DFT results

crystal & case & functional & remark & result \\
\hline
a-InGaZnO4 obtained at a quenching rate of 3 K ps⁻¹ & Ga atom (bonded to 4 O; 3.49 Å from the defect) at interstitial H (charge -1; as H on metal; nearest metals In at 1.9 Å, In at 2.0 Å, Ga at 2.7 Å, Ga at 2.8 Å and Zn at 3.0 Å) & LAK on r2SCAN geometries & such values missed their lab check; a learned potential made the glass; usually not the lowest form at this charge; the sign means little, as η is near 1 & quadrupole coupling C_Q of ⁷¹Ga -14.3 MHz \\
SO2 adsorption complex on OH-covered amorphous SiO2, with 4.1 OH groups/nm² & coverage 0.69 per nm², intact & rev-vdW-DF2//r2SCAN+rVV10 & the same calculation in r2SCAN+rVV10 missed its lab check; one small patch, and a learned potential made the glass; the surface is metastable, as it has a lower form; at best metastable, as a reacted form is lower in r2SCAN+rVV10 & adsorption energy (negative if bound) -0.56 eV \\
acetic acid adsorbed on hydroxylated monoclinic HfO2(-111), with 2.3 terminal OH and 2.3 bridging OH per nm² & coverage 0.76 per nm², intact & RPBE-D3//r2SCAN+rVV10 & not checked against measurements; at best metastable, as a reacted form is lower in r2SCAN+rVV10 & adsorption energy (negative if bound) -1.28 eV \\